First-principles data

WC run on SnGe₂As₄ (P-42m), In-on-Ge substitution (In_Ge), sublattice concentration 1/8 finished: theoretical gap between filled and empty levels = 0.000 eV
PBEsol run on OsRuP₄ (P2/m), Mn-on-Ru substitution (Mn_Ru), sublattice concentration 1/8 finished: net spin moment of the cell = 1 μB, largest spin moment on one atom = 0.987 μB
HISS+SOC run on TiPtSi₂(100) surface (Pmn2₁), t_film = 10.0 Å (remark: doubtful: it includes the strain energy of another functional's geometry) finished: surface energy = 1.16 J/m2
PBEsol run on Zn3S2Se (Cmc21), (110) surface, 3.8 Å film finished: ionization energy = 6.19 eV
HSE06 run on Hg₈Se₃STe₄ (C2) (remark: doubtful: it includes the strain energy of another functional's geometry) finished: energy of mixing from Hg2SeTe and Hg2STe in the I-42d structure = 1.118 meV/atom
r2SCAN run on BaSrCrNbO6 (F-43m) (remark: not the ground state) finished: mean electron mass = 0.61 m_e
HSE12 run on Ag₆Zn₆Sn (C2/m), neutral Ag-site vacancy (V_Ag) (site 1 of 3), simulation box of 26 atoms finished: density of states within about 0.4 eV of the Fermi level = 0.229 states/eV per atom
HSE06 run on PbCdOCl₂ (P2₁/c) finished: shortest distance between two atoms = 2.221 Å
HSE06 run on CaAu₆Zn₆ (P6/mmm), neutral antisite Zn on the Au sublattice (Zn_Au) (15-fold site), 39-site supercell, all Δμ = 0 relative to the elemental phases (remark: doubtful: it includes the strain energy of another functional's geometry) finished: defect formation energy = 0.05 eV
TM run on Cr₃GaHfSe₈ (R3m) finished: largest spin moment on one atom = 2.961 μB
PBEsol run on CaHgO₂(11-20) surface (P6₃/mmc), t_film = 3.6 Å finished: surface energy = 0.50 J/m2
LDA run on NaTaN₂ (I-42d) (remark: doubtful) finished: hole mass (harmonic mean over directions) = 1.285 m_e
HSE06 run on FrLuS2 (P63/mmc) finished: lattice constant a = 4.036 Å, lattice constant c = 16.29 Å, density = 6.680 g/cm³, mean distance to the nearest neighbour = 2.931 Å, shortest distance between two atoms = 2.734 Å
HISS run on Mg₃Ti₅BiO₁₅ (P1), two solute atoms near each other (remark: doubtful: it includes the strain energy of another functional's geometry) finished: interaction energy of the pair (negative for attraction) = -1.063 eV
MACE-MPA-0 (machine-learned potential) run on CsNa₂Bi (R-3m), neutral H interstitial defect (Hᵢ), 32-site supercell, all Δμ = 0 relative to the elemental phases finished: defect formation energy = 0.15 eV
LAK run on Sn3S4Se2 (R3) finished: mean electron mass = 0.44 m_e
HSE06 run on AlBP₂(100) surface (Pmn2₁), t_film = 8.6 Å finished: theoretical smallest direct gap = 2.433 eV
OFR2 run on zincblende ZnSe (F-43m), Pt-on-Zn substitution (Pt_Zn), sublattice concentration 1/16 finished: net spin moment of the cell = 2 μB, largest spin moment on one atom = 0.817 μB
LDA run on W₂V₂S₅Te₃ (P3m1), Nb-on-W substitution (Nb_W) (next to 6 Te), sublattice concentration 1/6 finished: density of states within about 0.4 eV of the Fermi level = 0.543 states/eV per atom, spin polarisation near the Fermi level = -6.61 %, net spin moment of the cell = 3.134 μB, largest spin moment on one atom = 0.469 μB
PBEsol+D3 run on RbNaHg2Br6 (R-3), (11-20) surface, 3.6 Å film (remark: doubtful: the cells may differ in a second way, such as a distortion that only some of them made, so their differences needn't come from the stated change) finished: ionization energy = 6.28 eV
HSE06 run on Hf3ZrC2N2 (C2/m), neutral C vacancy, 32-atom cell, from the pure elements (remark: doubtful: it includes the strain energy of another functional's geometry) finished: defect formation energy = 1.95 eV
rMS-RPBEl run on Ge₈Se₃STe₄, freestanding sheet (remark: doubtful) finished: ionization energy = 4.00 eV
HSE06 run on Mg₂BeCdS₄ (R3m), neutral antisite Mg on the Be sublattice (Mg_Be) (site 1 of 2), simulation box of 64 atoms finished: mean outward shift of the defect site's first shell of neighbours = 0.200 Å, largest shift of a host atom = 0.205 Å
PBEsol run on chalcopyrite-type CuPN₂, Sc-on-Cu substitution (Sc_Cu), sublattice concentration 1/8 finished: theoretical widest gap near the Fermi level = 1.533 eV, theoretical gap between filled and empty levels = 0.000 eV
PBEsol run on RuNi₃Al₄(110) surface (P4/mmm), t_film = 10.4 Å finished: density of states within about 0.2 eV of the Fermi level = 0.499 states/eV per atom
PBEsol run on FrLi₂As(010) surface (Pmmn), t_film = 17.6 Å finished: surface energy = 0.35 J/m2
PBEsol run on FrSnTe₃ (P-1) (remark: doubtful: it relaxed to a cell whose proportions differ from the given one's by over 8%) finished: hole mass (harmonic mean over directions) = 0.794 m_e, shear modulus (Hill average) = 4.68 GPa, Young's modulus (Hill average) = 12.27 GPa, Poisson's ratio (Hill average) = 0.312, longitudinal speed of sound in a polycrystal = 1.724 km/s
PBEsol run on Nb₂WTiO₈(100) surface (Cmmm), t_film = 6.8 Å finished: density of states within about 0.2 eV of the Fermi level = 0.501 states/eV per atom
SCAN run on BaSrCdPBi (Cmc21), (110) surface, 13.3 Å film finished: ionization energy = 2.79 eV
vdW-DF3-opt1 run on Ti3NbGe8 (C222), neutral Ge vacancy (next to 5 Ge, 1 Nb and 4 Ti), 24-atom cell, from the pure elements (remark: doubtful: it includes the strain energy of another functional's geometry) finished: defect formation energy = 1.73 eV
SCAN run on Sn3PtS7Se (Cm), Sb substituting for Sn (next to 6 S), 1 in 6 (remark: doubtful: it includes the strain energy of another functional's geometry) finished: substitution energy = 1.25 eV
LDA run on double perovskite Sr₂LuBiO₆, Y-on-Lu substitution (Y_Lu), sublattice concentration 1/4 finished: theoretical gap between filled and empty levels = 2.061 eV